DFT results

compound & space group & case & method & avg. screening shift (O 1s) [eV] \\
\hline
SmTaO4 & P2/c & - & r2SCAN & 1.55 \\
Cu₄Mg₃Ta₂O₁₀ & C2/m & element: O & r2SCAN & 1.57 \\
KC₂O₃F₃ & Pm & element: O & r2SCAN & 4.09 \\